Computed values

orthorhombic AgMg4Ba [Pmma] was studied in DFT-r2SCAN, where its magnetic moment equals 0.00 μB/atom. tetragonal FeLaSi [P4/nmm] was studied in DFT-r2SCAN, where its magnetic moment equals 0.00 μB/atom. Within DFT-r2SCAN, orthorhombic V4CaO6 [Cmcm] is found to have a magnetic moment of 0.00 μB/atom. Within DFT-r2SCAN, AgMg2InSe4 [Pmn21] is found to have a magnetic moment of 0.00 μB/atom. trigonal GeSb4S7 [P-3m1] was studied in HSE06+D3, where its magnetic moment equals 0.00 μB/atom. tetragonal SrBa4O5 [I4/m] was studied in r2SCANh, where its magnetic moment equals 0.00 μB/atom. Ba2MnTe3 [Pnma] was studied in DFT-r2SCAN, where its magnetic moment equals 0.00 μB/atom. tetragonal ScTbGe [I4/mmm] was studied in DFT-PBEsol (remark: 4f moments left out; the magnetic order is undecided), where its magnetic moment equals 0.14 μB/atom. tetragonal ScBa2O4 [I4/mmm] was studied in DFT-r2SCAN, where its magnetic moment equals 0.14 μB/atom. Hf3N4 [Cmcm] was studied in DFT-r2SCAN, where its magnetic moment equals 0.00 μB/atom. Within DFT-r2SCAN, monoclinic RuZnO4 [P2/c] is found to have a magnetic moment of 0.00 μB/atom. rhombohedral Sn2Ni2TiSc [R3m] was studied in DFT-r2SCAN, where its magnetic moment equals 0.00 μB/atom. Gd2W4O15 [P-1] was studied in r2SCAN+U+rVV10 (remark: the magnetic order is undecided), where its magnetic moment equals 0.67 μB/atom. monoclinic Ta2FeMg2O8 [C2/c] was studied in r2SCAN+U (remark: the magnetic order is undecided), where its magnetic moment equals 0.31 μB/atom. Within r2SCAN+rVV10, orthorhombic GeAs2O5 [Pnma] is found to have a magnetic moment of 0.00 μB/atom. Within DFT-r2SCAN, ThRu3C [Pm-3m] is found to have a magnetic moment of 0.00 μB/atom. La3Pd2Sn3 [Cmcm] was studied in DFT-r2SCAN, where its magnetic moment equals 0.00 μB/atom. Within DFT-r2SCAN, tetragonal NiCo4Mn2SiB2 [P4/mbm] is found to have a magnetic moment of 0.99 μB/atom. Within r2SCAN+rVV10, tetragonal Cd5TeS4 [I-4] is found to have a magnetic moment of 0.00 μB/atom. Mg7NiO8 [P4/mmm] was studied in r2SCAN+U, where its magnetic moment equals 0.00 μB/atom. Within r2SCAN+rVV10, Na2Al2(PO4)2(SO4) [Cc] is found to have a magnetic moment of 0.00 μB/atom. Within DFT-r2SCAN, orthorhombic Mo2Sc5C7 [Immm] is found to have a magnetic moment of 0.00 μB/atom. hexagonal AlMn3Mg2 [P6_3/mmc] was studied in DFT-r2SCAN, where its magnetic moment equals 0.00 μB/atom. Within r2SCAN+rVV10, CaIn2Sb2 [P63/mmc] is found to have a magnetic moment of 0.00 μB/atom. rhombohedral GaSc3O6 [R-3] was studied in r2SCANh, where its magnetic moment equals 0.00 μB/atom. Within r2SCAN+rVV10, monoclinic Ti3Bi3LaO12 [Pc] is found to have a magnetic moment of 0.00 μB/atom. Sc2Pd3Ga [P-3m1] was studied in DFT-r2SCAN, where its magnetic moment equals 0.00 μB/atom. Within DFT-r2SCAN, orthorhombic Ga6Fe6Hf [Immm] is found to have a magnetic moment of 1.07 μB/atom. Hf2Zr2O [C2/m] was studied in DFT-PBEsol, where its magnetic moment equals 0.00 μB/atom. tetragonal AlCdCuTe3 [I-42d] was studied in r2SCAN+rVV10, where its magnetic moment equals 0.00 μB/atom. stannite copper zinc germanium sulfide was studied in DFT-r2SCAN, where its magnetic moment equals 0.00 μB/atom. tetragonal SnIn2Ti5 [I4/mmm] was studied in DFT-r2SCAN, where its magnetic moment equals 0.00 μB/atom.